Computed values

Formula  Space group  System  Method  Remark  Result
In3GaAs3Bi  #38  sulfur incorporated on the arsenic sublattice (SAs) (next to 2 Ga and 2 In), 1 out of 12  r2SCAN meta-GGA  -  calculated gap between filled and empty levels 0.000 eV
TiRu2Al  P4/mmm  Ag substituting for Ru, 25% Ag  DFT (PBEsol)  -  density of states within about 0.4 eV of the Fermi level 0.374 states/eV per atom
TiZrNTe2  -  sheet  DFT (PBEsol)  -  density of states within about 0.4 eV of the Fermi level 0.452 states/eV per atom
B20 CoSi  P213  neutral Co vacancy, 32-atom cell, Co-rich  PET-OMat-S+D3(BJ) (machine-learned potential)  -  formation energy 1.85 eV
BaMgSi(100)  #129  4.6 Å thin film  r2SCAN meta-GGA  -  calculated smallest direct gap 0.630 eV
ScTeI  -  Sb substituting for Te in a sheet, 25% Sb  DFT (PBEsol)  doubtful  work function 5.39 eV
SmPtSi3  I4mm  (100) surface, 4.3 Å film  DFT (PBE)  -  magnetic moment 1.13 μB/atom
TiSnSe4  #156  arsenic incorporated on the selenium sublattice (AsSe) (site 3 of 4), 1 out of 16  SevenNet-l3i5+D3(BJ) (machine-learned potential)  -  substitution energy 1.33 eV